## GeS (R3m)
GW (G0W0@PBE) results
theoretical bandgap energy: 0.59 eV
observed: GeS (Pnma): band gap 1.8 eV (300 K)